Simulation summary

[r2SCAN+rVV10] CsLiBeI4 [P21/m, monoclinic]: average Bader volume per Cs atom = 40.7 Å^3, average Bader volume per Li atom = 4.3 Å^3, average Bader volume per Be atom = 2.7 Å^3, average Bader volume per I atom = 53.0 Å^3